Simulation summary

amorphous InGaZnO$_{4}$ with a low mass density of 5.53 g cm⁻³, O atom (bonded to 1 In and 2 Ga at 1.83 to 2.14 Å), defect-free, quenched sample 6; LAK on r2SCAN geometries (remark: such values missed their lab check; a learned potential made the glass); quadrupole coupling C_Q of ¹⁷O: 4.74 MHz